DFT results

Compound  Symmetry  Functional  Result  experimental value
K$_{3}$NaZn$_{2}$Ge$_{2}$  Pm  r²SCAN shifted to the HSE06 gap  refractive index at long wavelengths 3.13; electronic permittivity 9.81; refractive index at 589 nm 4.56; birefringence at long wavelengths 0.655; birefringence at 589 nm 1.362; onset of direct absorption at 1 per μm 1.01 eV  -
Rb2NaPuCl6  P21/c  r²SCAN+rVV10 shifted to the HSE06 gap  refractive index at long wavelengths 1.61; electronic permittivity 2.58; refractive index at 589 nm 1.62; birefringence at long wavelengths 0.007; birefringence at 589 nm 0.008; Abbe number 56  -
FeAlF$_{6}$  P$\bar{3}$1c  r²SCAN+U shifted to the HSE06 gap  refractive index at long wavelengths 1.50; electronic permittivity 2.25; refractive index at 589 nm 1.51; birefringence at long wavelengths 0.017; birefringence at 589 nm 0.019; Abbe number 48  -
MnGa2S4  I-4  r²SCAN shifted to the HSE06 gap  refractive index at long wavelengths 2.29; electronic permittivity 5.23; refractive index at 589 nm 2.38; birefringence at long wavelengths 0.019; birefringence at 589 nm 0.023; Abbe number 18  -
SrFeOSe  Pnma  r²SCAN shifted to the HSE06 gap  refractive index at long wavelengths 2.19; electronic permittivity 4.79; refractive index at 589 nm 2.32; birefringence at long wavelengths 0.160; birefringence at 589 nm 0.227; Abbe number 8.7  -
gallogermanate bromide sodalite (Na$_{4}$Ga$_{3}$Ge$_{3}$O$_{12}$Br)  -  r²SCAN shifted to the HSE06 gap  refractive index at long wavelengths 1.59; electronic permittivity 2.52; refractive index at 589 nm 1.61; Abbe number 41; onset of direct absorption at 1 per μm 4.99 eV; calculated onset above band gap 0.03 eV  -
beryllium telluride  F$\bar{4}$3m  r²SCAN shifted to the HSE06 gap + SOC  refractive index at long wavelengths 2.59; electronic permittivity 6.70; refractive index at 589 nm 2.73; onset of direct absorption at 1 per μm 4.16 eV; calculated onset above band gap 1.76 eV; onset of direct absorption at 10 per μm 4.35 eV  refractive index 2.65 (at 589 nm), electronic permittivity 7 (zinc blende, 298 K, infrared reflection)
K$_{2}$TbDyTe$_{4}$  P2/m  r²SCAN+rVV10 shifted to the HSE06 gap  refractive index at long wavelengths 2.51; electronic permittivity 6.28; refractive index at 589 nm 2.81; birefringence at long wavelengths 0.176; birefringence at 589 nm 0.323; onset of direct absorption at 1 per μm 2.84 eV  -
YCuMg30O32  P4/mmm  r²SCAN shifted to the HSE06 gap  refractive index at long wavelengths 1.69; electronic permittivity 2.87; refractive index at 589 nm 1.71; birefringence at long wavelengths 0.001; birefringence at 589 nm 0.001; Abbe number 67  -
Cs$_{4}$RbF$_{5}$  I4/m  r²SCAN shifted to the HSE06 gap  refractive index at long wavelengths 1.51; electronic permittivity 2.27; refractive index at 589 nm 1.52; birefringence at long wavelengths 0.000; birefringence at 589 nm 0.000; Abbe number 78  -
BaSrMgTe3  No. 62  r²SCAN+rVV10 shifted to the HSE06 gap  refractive index at long wavelengths 2.44; electronic permittivity 5.94; refractive index at 589 nm 2.63; birefringence at long wavelengths 0.007; birefringence at 589 nm 0.015; onset of direct absorption at 1 per μm 2.68 eV  -
Bi$_{2}$MnGeS$_{6}$  R3  r²SCAN shifted to the HSE06 gap  refractive index at long wavelengths 3.39; electronic permittivity 11.5; refractive index at 589 nm 3.02; birefringence at long wavelengths 0.134; birefringence at 589 nm 0.243; onset of direct absorption at 1 per μm 1.40 eV  -
C$_{14}$H$_{18}$F$_{2}$N$_{6}$O$_{6}$  P$\bar{1}$  r²SCAN+rVV10 shifted to the HSE06 gap  refractive index at long wavelengths 1.69; electronic permittivity 2.86; refractive index at 589 nm 1.73; birefringence at long wavelengths 0.408; birefringence at 589 nm 0.456; Abbe number 28  -
HfBr$_{2}$Cl$_{6}$  C2/c  r²SCAN+rVV10 shifted to the HSE06 gap  refractive index at long wavelengths 1.96; electronic permittivity 3.83; refractive index at 589 nm 2.03; birefringence at long wavelengths 0.363; birefringence at 589 nm 0.430; Abbe number 18  -
YBi3O4Cl4  Pmm2  r²SCAN shifted to the HSE06 gap + SOC  refractive index at long wavelengths 2.29; electronic permittivity 5.23; refractive index at 589 nm 2.38; birefringence at long wavelengths 0.154; birefringence at 589 nm 0.174; Abbe number 19  -
CsRb2VSe4  I-42m  r²SCAN+rVV10 shifted to the HSE06 gap  refractive index at long wavelengths 2.20; electronic permittivity 4.86; refractive index at 589 nm 2.61; birefringence at long wavelengths 0.018; birefringence at 589 nm 0.154; onset of direct absorption at 1 per μm 2.15 eV  -